DFT results

| Compound | Space group | Theory | Volume [Å³/atom] |
|---|---|---|---|
| RbNaZn2As2 | P4mm | vdW-DF2 | 27.4 |